DFT results

When the band of the scissor of SiH2 bonded to Cl and Si (one mode per cell) at the reacting site after the step SiH2Cl2(g) → SiH2Cl* + Cl* (at an adatom and the nearest rest atom (bare Si and bare Si)) on clean Si(111)-2×2 with adatoms (lateral cell size 1.5 nm²) is calculated with r2SCAN+rVV10 (remark: the product may have lower forms), the harmonic wavenumber is 921 cm-1 and the ω_harm (D in place of H) is 666 cm-1.

We ran r2SCAN+rVV10 on the band of the antisymmetric Hf-N stretch of N bonded to two C and Hf (mixed with the rock of CH3 bonded to C; skeletal bend at N bonded to two C and Hf; 2 modes per cell) at the reacting site after the step Hf(NEtMe)4 → Hf(NEtMe)3* + NEtMe* on bare α-quartz SiO2(0001), closed by siloxane bridges (lateral cell size 1.4 nm²) (remark: such values missed their lab check in r2SCAN+rVV10; the product may have lower forms) and found that its intensity-weighted band center in the harmonic approximation is 564 cm-1 and its ω_harm (D in place of H) is 489 cm-1.